Simulation summary

1. conversion of surface-bound MoO$_2$Cl$_2$ and SiH$_3$ into surface-bound MoO$_2$Cl and SiH$_3$Cl on Mo(321): harmonic transition-state theory on rev-vdW-DF2 (remark: this method missed its lab check on barriers; only an estimate, as no saddle converged; further bonds break past the saddle) log10 of the forward reaction rate per site in s⁻¹ at unit coverages and 200 °C -4.0, log10 of the forward reaction rate per site in s⁻¹ at unit coverages and 300 °C -0.8, log10 of the forward reaction rate per site in s⁻¹ at unit coverages and 400 °C 1.5, log10 of the site-normalized backward rate constant in s⁻¹ at unit coverages, 300 °C 8.9
2. bond scission in adsorbed NH$_2$ yielding NH* + H* on the Si/Ti-terminated (131) plane of the C54 polymorph of TiSi$_2$ (Miller indices for a < b < c): harmonic transition-state theory on rev-vdW-DF2 (remark: this method missed its lab check on barriers) 200 °C forward rate constant, log10(k/s⁻¹) 3.3, 300 °C forward rate constant, log10(k/s⁻¹) 5.1, 400 °C forward rate constant, log10(k/s⁻¹) 6.3, log10 of the site-normalized backward rate constant in s⁻¹ at unit coverages, 300 °C 0.4
3. NHN* dissociation to NH* + N* at the (111) surface of nickel: harmonic transition-state theory on optB88-vdW//rev-vdW-DF2 (remark: the same calculation in rev-vdW-DF2 missed its lab check on barriers) 200 °C forward rate constant, log10(k/s⁻¹) 5.1, 300 °C forward rate constant, log10(k/s⁻¹) 6.3, 400 °C forward rate constant, log10(k/s⁻¹) 7.2, log10 of the site-normalized backward rate constant in s⁻¹ at unit coverages, 300 °C -4.2
4. decomposition of chemisorbed or physisorbed AlClF$_2$ to surface-bound AlClF and F on Al/Ir-terminated IrAl(110): harmonic transition-state theory on RPBE//rev-vdW-DF2 200 °C forward rate constant, log10(k/s⁻¹) 5.8, 300 °C forward rate constant, log10(k/s⁻¹) 7.1, 400 °C forward rate constant, log10(k/s⁻¹) 8.0, log10 of the site-normalized backward rate constant in s⁻¹ at unit coverages, 300 °C 11.2, log10 of the reactive uptake coefficient per gas-surface collision at T = 300 °C 0.0
5. the reaction NHN* → N2* + H* on Hf/N-terminated HfN(100): harmonic transition-state theory on RPBE//rev-vdW-DF2 (remark: the program warned about an electronic state) 200 °C forward rate constant, log10(k/s⁻¹) 4.8, 300 °C forward rate constant, log10(k/s⁻¹) 6.3, 400 °C forward rate constant, log10(k/s⁻¹) 7.3, log10 of the site-normalized backward rate constant in s⁻¹ at unit coverages, 300 °C -1.5
6. reaction Ru(C6H6)(chd)* → Ru(cyclo[CCHCHCHCHCH])(chd)* + H* on Ru(0001) precovered with 2.5 CN per nm², 1.59 nm² cell, chd: 1,3-cyclohexadiene: harmonic transition-state theory on RPBE//rev-vdW-DF2 200 °C forward rate constant, log10(k/s⁻¹) 6.8, 300 °C forward rate constant, log10(k/s⁻¹) 7.9, 400 °C forward rate constant, log10(k/s⁻¹) 8.7, log10 of the site-normalized backward rate constant in s⁻¹ at unit coverages, 300 °C -7.9
7. reaction Rh(acac)(CO)2* + H* → Rh(CO)2* + Hacac* on Rh(111), Hacac: acetylacetone (enol), acac: acetylacetonate: harmonic transition-state theory on RPBE//rev-vdW-DF2 (remark: the saddle is only one stage's, and another may be higher; DFT didn't follow the whole path) log10 of the forward reaction rate per site in s⁻¹ at unit coverages and 200 °C 0.0, log10 of the forward reaction rate per site in s⁻¹ at unit coverages and 300 °C 2.4, log10 of the forward reaction rate per site in s⁻¹ at unit coverages and 400 °C 4.0, log10 of the site-normalized backward rate constant in s⁻¹ at unit coverages, 300 °C 8.4
8. reaction ScCpCl* → Sc(Cp)* + Cl* on Sc/Si-terminated ScSi(010) (axes c < a < b): harmonic transition-state theory on r2SCAN+rVV10//rev-vdW-DF2 (remark: the same calculation in rev-vdW-DF2 missed its lab check on barriers; the program warned about an electronic state) 200 °C forward rate constant, log10(k/s⁻¹) 3.8, 300 °C forward rate constant, log10(k/s⁻¹) 5.4, 400 °C forward rate constant, log10(k/s⁻¹) 6.6, log10 of the site-normalized backward rate constant in s⁻¹ at unit coverages, 300 °C 12.0